Crystal; Space group; Method; Net moment [μB per atom]
orthorhombic Ti₄GeN₂; Cmcm; r²SCAN; 0.00
orthorhombic Ag₆Au₂Te₃S; Imm2; r2SCAN+rVV10; 0.00
cubic Cs₂NaAlF₆; Fm3̄m; r²SCAN; 0.00
Li2MgCl4; Imma; r2SCAN0; 0.00